Calculated properties

When ruthenium at the zirconium position in baddeleyite (zirconia) (charge +2, spin 1, about C1 symmetry, nucleus: Zr with 7 O at 2.04 to 2.27 Å, 3.45 Å from the atom with the most spin) is calculated with DD-PBE0 on HSE06 geometries (remark: not checked against measurements; the ground state is unsure), the ⁹¹Zr quadrupole coupling constant C_Q is -27.9 MHz.